ZnGaAsS (R3m) by PBEsol => calculated minimum vertical band gap 0.895 eV